Calculated properties

When ScPtC2 (P4/nmm) (on the lattice of ScCoC2) is calculated with DFT-HSE06, the calculated band gap Eg is 0.00 eV.

When LiK2BiCl6 (R3, No. 146) is calculated with DFT-PBEsol (remark: without LO-TO splitting), the top zone-centre optical mode is 263 cm-1.

We ran DFT-r2SCAN on HfNbCSb (P63mc, No. 186) and found that its density of states within about 0.2 eV of the Fermi energy is 0.267 states/eV per atom.

When HgZnSe2 (Cm, No. 8) (at p = 4 GPa) is calculated with DFT-r2SCAN, the calculated band gap Eg is 0.51 eV.

When K2SrI4 (C2/m, No. 12) is calculated with SCAN (remark: doubtful), the CBM effective mass is 0.38 m₀.

When Y4N2O3 (C2/m, No. 12) is calculated with DFT-PBEsol, the calculated Eg^dir is 1.912 eV.

When NiCuTe (F-43m, No. 216) (at p = 10 GPa) is calculated with MS2, the density of states within about 0.2 eV of the Fermi energy is 0.454 states/eV per atom and the Fermi velocity averaged over the Fermi surface is 6.762 10⁵ m/s.

When Rb2Na2MgZn3As4 (Fmm2) is calculated with DFT-HSE06, the calculated band gap Eg is 0.88 eV.

When LaCu4Pd (F-43m, No. 216) is calculated with TM, the density of states within about 0.2 eV of the Fermi energy is 0.550 states/eV per atom.

We ran TM on Sc3Ni6ZnIn2 (Immm, No. 71) and found that its density of states within about 0.4 eV of the Fermi energy is 0.679 states/eV per atom.

We ran PBEsol+D3 on RbSe (P-6m2, No. 187) and found that its calculated band gap Eg is 0.59 eV.

We ran r²SCAN+SOC on Cr3MnIn2 (P4mm, No. 99) (remark: doubtful) and found that its magnetization M is 2.10 Bohr magnetons per atom.

When AgGaSnO4 (I-4, No. 82) (at the lattice parameters of AgScSnO4) is calculated with DFT-HSE06, the calculated Eg^dir is 2.654 eV.

When SrRh2P2 (P3221, No. 154) is calculated with HSE12s, the calculated band gap Eg is 0.49 eV.

When NiCr (Pmma, No. 51) is calculated with DFT-PBEsol, the density of states within about 0.2 eV of the Fermi energy is 1.093 states/eV per atom and the Fermi velocity averaged over the Fermi surface is 2.122 10⁵ m/s.

When CdZn3Se3Te (R3m, No. 160) is calculated with HISS, the bulk modulus is 60 GPa.